DFT results

amorphous InGaZnO4, O atom (bonded to 2 In, 1 Ga and 1 Zn; 2.45 Å from the defect) at an O vacancy holding one H (charge -1; as H on metal; the missing O was bonded to 3 In; nearest metals In at 1.9 Å, In at 2.0 Å, In at 2.2 Å, Zn at 3.0 Å and In at 3.1 Å) / HSE06 on r2SCAN geometries (remark: such values missed their lab check; a learned potential made the glass; it may ionize in a larger cell; metals trap two of the electrons, and in HSE06 such forms are almost never as stable as charge +1) / NQCC C_Q for ¹⁷O: 1.80 MHz